We ran PBEsol on HSE06 geometries on the Cu(Hf) defect in HfSiO4 in No. 141 (charge -1, spin 1, about C2v symmetry, nucleus: Hf with 8 O at 2.12 to 2.29 Å, 3.45 Å from the atom with the most spin, mean of 2 alike) (remark: hardly checked against measurements for such a metal; the isotropic part lacks core polarization) and found that its A_iso(¹⁷⁷Hf) is -3.31 MHz and its axial part (A∥ − A_iso)/2 of the ¹⁷⁷Hf hyperfine tensor is 0.14 MHz.
We ran RPBE//rev-vdW-DF2 on the CCHCCCHCHCC adsorbate on Rh(100) (remark: the same calculation in rev-vdW-DF2 missed its lab check) and found that its formation energy relative to CH4(g) and H2(g) is 10.86 eV.
When the F(O)–Al(Zr) center in ZrHfO4 in No. 7 (polar orthorhombic phase, Hf and Zr in alternate (001) planes, charge +1, spin 1/2, on the O site with 2 Hf and 1 Zr at a mean 2.11 Å, about C1 symmetry, nucleus: Zr with 7 O at 2.08 to 2.26 Å, 3.6 Å from the atom with the most spin) is calculated with hybrid DFT (HSE06) (remark: a lower, rearranged state exists; the isotropic part is numerically unsure by about 3 MHz; the isotropic part lacks core polarization), the isotropic ⁹¹Zr HFCC is 5.06 MHz.
We ran ωB97X-D3(BJ) on the reactant complex (RC) of the oxidative addition Mo(C6H6)(CO)2(g) + HI(g) → MoH(C6H6)I(CO)2(g) (singlet state) and found that its entropy change from the isolated reactants at 298 K and 1 bar is -132.5 J/(mol K) and its Hirshfeld charge of the first reactant fragment is -0.16 e.
When the etch step (*Ge)SiF3 + HF(g) + H2O(g) → *GeH + H2O(g) + SiF4(g) (HF breaking the last Si-Ge back bond, with H2O as the proton's relay; once the site has reacted with 2 HF) on H-terminated Si0.5Ge0.5(100)-(2×1) surface with one H per dimer atom (initial bond lengths at one Si site: Si–F 1.58, 1.59, 1.59 Å, Si–Ge 2.37 Å, cell area 1.22 nm²) is calculated with transition-state theory on HSE06-D3(BJ)//r²SCAN+rVV10 (remark: r2SCAN+rVV10 missed its lab check on barriers; a lower path may exist; one random arrangement of the alloy), the log10 of the kinetic constant in s⁻¹ for the adsorbed molecule passing over the barrier at 25 °C is -9.1, the log10 of the kinetic constant in s⁻¹ for the adsorbed molecule passing over the barrier at 250 °C is -0.6 and the log10 of the kinetic constant in s⁻¹ for the adsorbed molecule passing over the barrier at 600 °C is 3.8.
We ran DFT (r2SCAN) on Zr_Ta substitutional defect in amorphous TaB2 (site average) (remark: not checked against measurements; a learned potential made the glass) and found that its substitutional formation energy referenced to bulk Zr and bulk Ta is -0.52 eV.
When the band of the bend of OH bonded to Si (mixed with the Si-O stretch of OH bonded to Si; motion of the slab's own bonds; the lower in wavenumber of 2 such; one mode per cell) at the reacting site before the step O-SiMe3* + MoO2Cl2 → O-MoO2Cl* + SiMe3Cl (earlier: SiMe3(NMe2) binds at O-H and loses NMe2 as HNMe2) on α-cristobalite SiO2(101) with 4.9 single silanols per nm² (1.6 nm² cell) is calculated with r²SCAN+rVV10, the contribution of the assigned motion to the band is 39 %.
We ran transition-state theory with Eckart tunneling on PBE0-D3(BJ)//ωB97X-D3(BJ) on the gas-phase oxygen atom transfer reaction Pt(CH2CHCH2)2 + N2O → PtO(CH2CHCH2)2 + N2 (remark: the same calculation in ωB97M-V missed its lab check on rates; a far lower saddle may exist) and found that its log10 of the bimolecular rate constant in cm³/(molecule·s) at 100 °C (high-pressure limit) is -42.2, its log10 of the bimolecular rate constant in cm³/(molecule·s) at 200 °C (high-pressure limit) is -35.8, its log10 of the bimolecular rate constant in cm³/(molecule·s) at 300 °C (high-pressure limit) is -31.6 and its log10 of the bimolecular rate constant in cm³/(molecule·s) at 400 °C (high-pressure limit) is -28.7.
When a Ge atom (bonded to 1 Si at 2.42 Å and 2 Ge at 2.48 to 2.49 Å; 2.0 Å from the defect's centre; 6.1 Å into the Si0.5Ge0.5 from the interface) at a Si vacancy (charge -2; 4.9 Å into the Si0.5Ge0.5 from the interface) in a stack of coherently strained Si0.5Ge0.5 on (001) silicon is calculated with HSE06 ΔSCF (remark: atoms' shifts narrowly missed their lab check; one small model of the interface), the ΔE_B(Ge 2p) with respect to the mean E_B inside the Si0.5Ge0.5 without the defect is -1.16 eV.
We ran PBE0-D3(BJ) on r²SCAN+rVV10 geometries on the reaction Ti-O + HF → Ti-F + H-O of one molecule with one Ti-O bond in SrTiO3 in the amorphous state (at one 1.79 Å bond between the attacked Ti (bonded to 5 O) and the leaving O (bonded to 2 Ti and 1 Sr, at 106° and 157° to the bond), selected for its low transition state) (remark: a learned potential made the glass; the molecule falls apart with no barrier; the attacked bond doesn't fully break) and found that its calculated Γ-point band gap of the product supercell is 5.66 eV.
When aqueous Si-N scission of Si(NHSiH3)(NH2)2-NHSiH3 (SiN cluster model) by 2 HF (with 3 extra water molecules treated explicitly, 1 mol L⁻¹ preassembled etchant, via an associative pathway) is calculated with r²SCAN-D4/SMD//B3LYP-D4 (remark: this method missed its lab check), the ΔG of the product complex vs. separated reactants (25 °C) is -129.5 kJ/mol.
When the aqueous cleavage of the Hf-O bond of HfF3-OHf(OH)3 (a cluster model of HfO2) by F⁻ (3 further explicit waters, etchant at 1 mol/L, a path on which the metal first binds the new group) is calculated with ωB97M-V/SMD//B3LYP-D4 (remark: this method missed its lab check; the metal has fewer neighbors than in many solids, so may react far more easily than its film; the metal may hold too few waters; ωB97M-V's barriers on metals are below measured ones; forms with a further bridge, which can be much lower, were left out), the ΔG‡(25 °C, largest rise from reactants or any earlier minimum) is 71.9 kJ/mol and the lg(k/s⁻¹) per bond from Eyring theory at 25 °C and c(etchant) = 1 mol/L is 0.2.
When a surface Y atom (bonded to 5 O, and to Cl of the adsorbate; 1.4 Å below the adsorbate-free surface's top heavy atom) beside reacted MoO2Cl2 (split into ClMoO2 (on O and Y) and Cl (on Y)) on bixbyite-phase Y2O3 (111) surface after fluorination (3.1 × 10¹⁴ bridging F atoms/cm²) (adsorbate coverage of 0.52 per nm²) is calculated with r²SCAN ΔSCF on r²SCAN+rVV10 geometries (remark: its lab check passed, but had no case like this; other products may be lower; less sure for a transition metal in a compound), the yttrium 3d5/2 core-electron binding energy shift (ΔCEBE) from the same level in the substrate is 0.47 eV, the Y 3d5/2 CLS in the initial-state approximation, relative to the substrate peak is 0.47 eV and the final-state contribution to the Y 3d5/2 core-level shift relative to the substrate peak is 0.00 eV.
We ran r²SCAN+rVV10//rev-vdW-DF2 on the reaction Si3H8* → SiH3SiH2* + SiH3* on Si-terminated tetragonal MoSi2(112) precovered with 3.6 (Cp) per nm² (slab area 1.65 × 10⁻¹⁴ cm² per cell) (remark: not checked against measurements; the layer rearranges into a higher form than its reference, and a lower one may exist; the search may have missed a lower arrangement of the layer) and found that its ΔE_r (each adsorbed species calculated separately) is -0.08 eV.
We ran DFT (r2SCAN) on Na+Al co-substituted rocksalt ZnO (cation-site fractions: 25% Na, 25% Al) (fully relaxed, single Zn24Na12Al12O48 SQS) (remark: the same calculation in r2SCAN+rVV10 missed its lab check) and found that its energy difference from the wurtzite phase, E − E_wurtzite is -7.6 meV per formula unit.
When the Ga(Nb) defect in Al3Nb in No. 139 is calculated with DFT (r2SCAN), the q_Bader(Ga) is -0.69 e, the Ga magnetic moment is 0 μ_B, the Ω_rel is 4.8 Å³ and the nearest Ga–Al separation is 2.73 angstrom.